Computed values

At the r2SCAN level, the (110) MgPt surface (P213) shows a specific surface energy of 1.37 J/m^2.
According to r2SCAN+rVV10, Y2Mn2Te5 (P63/mmc) has a magnetization M of 0.00 μ_B/atom.
At the PBEsol level, Nb4MoAs4 (I4/m) shows a magnetization M of 0.00 μ_B/atom.
According to r2SCAN, the (101) V5O12 surface (I-4) has a specific surface energy of 0.43 J/m^2.
At the r2SCAN level, Ba3Cu2O5 (Cm) shows a formation enthalpy of -1.97 eV per atom.
At the r2SCAN+rVV10 level, Ni2ZnAs2 (R3m) shows a formation enthalpy of -0.18 eV per atom.
Experimentally, LiYMo3O8 (P3m1) has a density of 5.72 g/cm³ (powder). At the r2SCAN+rVV10 level, LiYMo3O8 (P3m1) shows a density of 5.72 g/cm³, a decomposition energy ΔE_d (compound minus competing phases) of -23 meV/atom and a cohesive energy of 6.16 eV per atom.
According to r2SCAN, the (10-12) Sc2VFe3 surface (P63/mmc) has a specific surface energy of 2.10 J/m^2.